compound & space group & measured & functional & ρ [g/cm^3] & formation energy with respect to competing phases [meV atom⁻¹] & atomisation energy per atom [eV atom⁻¹] \\
\hline
potassium scandium oxide (KScO$_2$) & I$\bar{4}$2d & KScO2 (α-NaFeO2 type, R-3m): density 3.46 g/cm³ (powder) & DFT (r2SCAN) & 2.73 & 100 & 5.56 \\